DFT results

r2SCAN gives Sc₂PdGe₂ in C2/m, monoclinic a V_zz at the Pd nucleus of 4.43 ×10²¹ V/m², an EFG asymmetry (Pd) of 0.38, a magnitude of the Pd quadrupole coupling constant of 70.6 MHz and a highest-frequency Pd NQR line of 20.6 MHz.